DFT results

compound & space group & case & method & result \\
\hline
LaAcSn6 & P4/mmm & 119Sn Mössbauer spectrum & r2SCAN & mean isomer shift against CaSnO3 or SnO2 2.51 mm/s \\
La4As2Cl3 & P-3m1, no. 164 & - & r2SCAN+rVV10 & interband ε2 (0.5 eV) 18; interband ε2 (0.75 eV) 29; interband ε2 (1 eV) 16; interband ε2 (1.25 eV) 5.3; interband ε2 (1.5 eV) 1.8; interband ε2 (2 eV) 1.4 \\